Calculated properties

LaRu [P63/mmc], (11-20) face, t_film = 7.3 Å | HSE | calculated band gap: 0.00 eV
wolframite-type indium orthovanadate, Br incorporated on the O sublattice (Br_O) (2-fold site), sublattice concentration 1/16 | HSE | calculated largest E_g near the Fermi energy: 2.663 eV | calculated energy gap between occupied and unoccupied states: 2.663 eV | net spin magnetic moment per cell: 1 Bohr magnetons | largest single-site spin moment (m_max): 0.819 Bohr magnetons
Ca3CuIn3Si2 [P-62m], (10-10) surface, 12.5 Å film | LDA (remark: doubtful: it includes the strain energy of another functional's geometry) | E_surf: 1.01 J/m2
diuranium trinitride (U2N3) [P-3m1], (10-11) face, t_film = 8.3 Å | r²SCAN | electronic DOS in a window of about ±0.2 eV centered on the Fermi energy: 0.563 states/eV per atom | spin polarization ratio near the Fermi energy: 100 % | largest single-site spin moment (m_max): 1.353 Bohr magnetons
RbMgCrF6 [P312], (11-20) face, t_film = 5.2 Å | PBEsol+DMFT | largest persistent d-electron local moment in the paramagnet: 2.911 Bohr magnetons | largest instantaneous d-shell magnetic moment: 2.993 Bohr magnetons
RbK2Mn2F7 [I4/mmm], Fe substituting for Mn, 1 in 4 | SCAN+rVV10 (remark: not the ground state; doubtful: it includes the strain energy of another functional's geometry) | substitution energy: 1.42 eV
NbW2MoS8 [P1], Bi incorporated on the W sublattice (BiW) (site 1 of 2), sublattice concentration 1/6 | TM (remark: doubtful: it includes the strain energy of another functional's geometry) | substitution energy: 4.66 eV
SrRh4Si3 [P4/mmm], neutral Si interstitial, 32-atom cell, from the pure elements | HSE (remark: doubtful: it includes the strain energy of another functional's geometry) | E_f: -1.45 eV